First-principles data

Hg3ZnSSe3 (R3m) / revTPSS (remark: doubtful: it includes the strain energy of another functional's geometry) / formation energy from the elements: -0.2 eV/atom
rhombohedral BiSbSTe2 (R3m) / PET-OMat-S+D3(BJ) (machine-learned potential) / formation energy from the elements: -0.2 eV/atom
rhombohedral Ag2TaNbO6 (R-3) / DFT-PBE / formation energy from the elements: -1.9 eV/atom
cubic Mg2TlIn (F-43m) / DFT-r2SCAN / formation energy from the elements: 0.1 eV/atom
rhombohedral Y2Al3N5 (R-3m) / DFT-PBEsol / formation energy from the elements: -1.3 eV/atom
monoclinic CrNb2O7 (Cm) / PBE+U / formation energy from the elements: -2.7 eV/atom
NaCuB2Te4 (I422) / DFT-PBE / formation energy from the elements: 0.2 eV/atom
hexagonal RhCo (P-6m2) / DFT-PBEsol (remark: doubtful: it includes the strain energy of another functional's geometry) / formation energy from the elements: 0.1 eV/atom
hexagonal MoC (P6_3/mmc) / MACE-MPA-0 (machine-learned potential) (remark: doubtful: it relaxed to a cell whose proportions differ from the given one's by over 8%) / formation energy from the elements: 0.1 eV/atom [measured: MoC (phase not stated): formation enthalpy = -8.368 kJ/mol (298 K)]
monoclinic HfWNb2Si4 (Pm) / DFT-PBE / formation energy from the elements: -0.5 eV/atom
tetragonal WHfO4 (P-42_1m) / DFT-PBE / formation energy from the elements: -2.5 eV/atom
hexagonal CdIn2GeO6 (P-6m2) / r2SCAN+D3(BJ) / formation energy from the elements: -1.5 eV/atom
trigonal In6NAs5 (P3m1) / MACE-MPA-0 (machine-learned potential) / formation energy from the elements: -0.1 eV/atom
K2NiF4-type Ba2ZrO4 / DFT (LDA) (remark: doubtful: it includes the strain energy of another functional's geometry) / formation energy from the elements: -3.6 eV/atom
HfGeN2 (P4/mmm) / LAK / formation energy from the elements: -0.5 eV/atom
tetragonal Ag2PbPAs (P4mm) / PBE+D3(BJ) (remark: doubtful: it includes the strain energy of another functional's geometry) / formation energy from the elements: 0.3 eV/atom